DFT results

Within PBEsol+SOC, InCo2Ti (space group Fm-3m, no. 225) is found to have a density of electronic states g(E) within roughly 0.2 eV on either side of the Fermi level of 0.468 states/eV per atom, a maximum site-projected spin moment of 0.650 Bohr magnetons and a largest orbital moment magnitude on any atom of 0.024 Bohr magnetons.
Within r²SCAN, ZnFeMn2 (space group P4/mmm, no. 123) (remark: doubtful: it relaxed to a cell whose proportions differ from the given one's by over 8%) is found to have a density of electronic states g(E) within roughly 0.2 eV on either side of the Fermi level of 0.412 states/eV per atom, an average Fermi velocity of 4.129 10⁵ m/s, a degree of spin polarisation around E_F of -51.83 %, a modulus of rigidity (Hill average) of 75.66 GPa, a Hill Young's modulus E_H of 188.0 GPa and an elastic modulus C11 of 184.7 GPa.
CuPd2Sc (space group I4/mmm, no. 139) was studied in GGA-PBEsol, where its density of electronic states g(E) within roughly 0.2 eV on either side of the Fermi level equals 0.318 states/eV per atom, its average Fermi velocity equals 6.363 10⁵ m/s, its modulus of rigidity (Hill average) equals 58.38 GPa, its Hill Young's modulus E_H equals 155.4 GPa, its elastic modulus C11 equals 207.1 GPa and its elastic modulus C12 equals 119.7 GPa.
Within HSE, AgCu2Al3 (space group P-3m1) is found to have a density of electronic states g(E) within roughly 0.2 eV on either side of the Fermi level of 0.302 states/eV per atom.